Calculated properties

Mo2Pd3, (001) film, about 10 Å thick ({100} on the underlying cubic axes), with Ag for the outermost Pd; r2SCAN; calculated bandgap energy: 0.00 eV
MgHg2Zn2Se5 (I-4m2); MACE-MPA-0 (machine-learned potential); bulk modulus B<sub>0</sub>: 46 GPa